Within rVV10, TiHf$_{3}$SSe$_{7}$ [P3m1] is found to have a volume of 24.6 Å³/atom.

the copper cadmium gallium selenide CuCd$_{2}$GaSe$_{4}$ [I$\bar{4}$] (-1.2% biaxial strain in the (110) plane) was studied in SevenNet-l3i5 (machine-learned potential), where its volume equals 25.8 Å³/atom.